reaction Ir(C2H4)2(acac)(g) → Ir(s) + 2 CH2CO(g) + 2 C2H4(g) + 1/2 C2H2(g) + H2(g), acac: acetylacetonate by ωB97M-V with measured sublimation enthalpies (remark: this method missed its lab check) → ΔrH(298 K) 3.67 eV